Simulation summary

Within PBEsol ΔSCF on r²SCAN+rVV10 geometries, a surface Al atom (bonded to 6 Ni and 2 Al, and to N of the adsorbate; 0.4 Å above the adsorbate-free surface's top heavy atom; one of 2 alike) beside intact adsorbed Zr(NMe2)4 on clean NiAl(110) surface (at a coverage of 1.08/nm²) (remark: its lab check passed, but had no case like this) is found to have a core-level Al 2p3/2 binding-energy shift (relative to the substrate's own line) of 0.20 eV.

Within r²SCAN ΔSCF on r²SCAN+rVV10 geometries, a surface Al atom (bonded to F and 3 N; 1.7 Å below the surface's top heavy atom; one of 3 alike) of AlN(0001), with three F for every four top Al atoms (remark: its lab check passed, but had no case like this; the slab has an unscreened polarization field; the slab's own field lowers the top's lines by roughly 0.55 eV against the substrate's) is found to have a core-level Al 2p3/2 binding-energy shift (relative to the substrate's own line) of 0.04 eV and an initial-state part of the Al 2p3/2 shift (relative to the substrate's own line) of -0.39 eV.

Within HSE06 ΔSCF on r²SCAN+rVV10 geometries, an Al atom (bonded to 2 C and Cl, and to O of the surface) of intact adsorbed AlMe2Cl on bare non-crystalline Al2O3 (at a coverage of 0.90/nm²) (remark: its lab check passed, but had no case like this; one small patch, and a learned potential made the glass; at best metastable, as a reacted form is lower) is found to have a core-level Al 2p3/2 binding-energy shift (relative to the substrate's own line) of -0.86 eV.

An Al atom (in C2H6Al; bonded to 2 C, and to 2 O of the surface) of reacted AlMe3 (split into C2H6Al (on O) and CH3 (on Ga)) on amorphous InGaZnO4 surface at a coverage of 6.9 OH per nm² (at a coverage of 0.86/nm²) was studied in r²SCAN ΔSCF on r²SCAN+rVV10 geometries (remark: not checked against measurements; one small patch, and a learned potential made the glass; the surface is metastable, as it has a lower form; other products may be lower), where its core-level Al 2p3/2 binding-energy shift (relative to Al bonded to 3 C in gaseous AlMe3) equals -1.51 eV, its initial-state part of the Al 2p3/2 shift (relative to Al bonded to 3 C in gaseous AlMe3) equals -0.38 eV and its final-state (screening) part of the Al 2p3/2 shift (relative to Al bonded to 3 C in gaseous AlMe3) equals -1.13 eV.

An Al atom (bonded to 2 C and Cl, and to N of the surface) of intact adsorbed AlMe2Cl on (NH2 + H)/Si(100)-(2×1) (one pair per dimer, all NH2 on one side of the row) (at a coverage of 0.85/nm²) was studied in HSE06 ΔSCF on r²SCAN+rVV10 geometries (remark: not checked against measurements), where its core-level Al 2p3/2 binding-energy shift (relative to Al bonded to 2 C and Cl in gaseous AlMe2Cl) equals -3.14 eV.

Within HSE06 ΔSCF on r²SCAN+rVV10 geometries, an Al atom (bonded to 3 C, and to O of the surface) of intact adsorbed AlEt3 on α-SiO2(0001) (quartz) with 9.7 geminal Si–OH groups per nm² (at a coverage of 0.70/nm²) (remark: not checked against measurements) is found to have a core-level Al 2p3/2 binding-energy shift (relative to Al bonded to 3 C in gaseous AlEt3) of -1.26 eV.

Within r²SCAN ΔSCF on r²SCAN+rVV10 geometries, an Al atom (bonded to 3 Cl, and to 2 O of the surface) of intact adsorbed AlCl3 on monoclinic HfO2(-111) hydroxylated to 2.3 bridged and 2.3 terminal OH groups/nm² (at a coverage of 0.76/nm²) (remark: not checked against measurements) is found to have a core-level Al 2p3/2 binding-energy shift (relative to Al bonded to 3 Cl in gaseous AlCl3) of -3.03 eV, an initial-state part of the Al 2p3/2 shift (relative to Al bonded to 3 Cl in gaseous AlCl3) of -1.71 eV and a final-state (screening) part of the Al 2p3/2 shift (relative to Al bonded to 3 Cl in gaseous AlCl3) of -1.32 eV.

Within PBEsol ΔSCF on r²SCAN+rVV10 geometries, a surface Al atom (bonded to 6 Ru and 3 Al, and to Cl of the adsorbate; level with the adsorbate-free surface's top heavy atom; one of 3 alike) beside reacted SiMeCl3 (split into CH3Si (on Al and Ru) and 3 × Cl (on Al and Ru)) on clean RuAl(110) surface (at a coverage of 1.00/nm²) (remark: its lab check passed, but had no case like this; other products may be lower) is found to have a core-level Al 2p3/2 binding-energy shift (relative to the substrate's own line) of 0.61 eV.

An Al atom (bonded to 3 N of the surface) of reacted AlMe3 (split into Al (on N) and 3 × CH3 (on Si)) on beta-Si3N4 (0001) (clean surface) (at a coverage of 0.67/nm²) was studied in r²SCAN ΔSCF on r²SCAN+rVV10 geometries (remark: not checked against measurements; the surface is metastable, as it has a lower form; other products may be lower), where its core-level Al 2p3/2 binding-energy shift (relative to Al bonded to 3 C in gaseous AlMe3) equals 0.98 eV, its initial-state part of the Al 2p3/2 shift (relative to Al bonded to 3 C in gaseous AlMe3) equals 2.72 eV and its final-state (screening) part of the Al 2p3/2 shift (relative to Al bonded to 3 C in gaseous AlMe3) equals -1.74 eV.

Within RPBE ΔSCF on r²SCAN+rVV10 geometries, an Al atom (bonded to 3 C) of gaseous triisobutylaluminium (Al(iBu)3) (free gas-phase molecule) (remark: its lab check passed, but lacked some of these elements) is found to have a core-level Al 2p3/2 binding-energy shift (relative to Al bonded to 3 Cl in gaseous AlCl3) of -3.77 eV.

Within PBEsol ΔSCF on r²SCAN+rVV10 geometries, an Al atom (bonded to 3 C, and to O of the surface) of intact adsorbed AlMe3 on hydroxylated MgO(111) (13.1 bridging OH/nm²) (at a coverage of 1.09/nm²) (remark: not checked against measurements) is found to have a core-level Al 2p3/2 binding-energy shift (relative to Al bonded to 3 C in gaseous AlMe3) of -3.85 eV.

An Al atom (bonded to 3 H and N) of gaseous (ethyldimethylamine)trihydridoaluminium (AlH3(NEtMe2)) (free gas-phase molecule) was studied in HSE06 ΔSCF on r²SCAN+rVV10 geometries (remark: its lab check passed, but lacked some of these elements), where its core-level Al 2p3/2 binding-energy shift (relative to Al bonded to 3 Cl in gaseous AlCl3) equals -4.28 eV.

An Al atom (in C4H10Al; bonded to 2 C, and to O and 2 Ir of the surface) of reacted AlEt3 (split into C4H10Al (on Ir and O) and C2H5 (on O)) on (2×2) phase of fcc-site O on Ir(111) at 1/4 ML coverage (at a coverage of 0.98/nm²) was studied in RPBE ΔSCF on r²SCAN+rVV10 geometries (remark: not checked against measurements; other products may be lower), where its core-level Al 2p3/2 binding-energy shift (relative to Al bonded to 3 C in gaseous AlEt3, after adding the adsorbate-free surface's work function) equals -0.61 eV.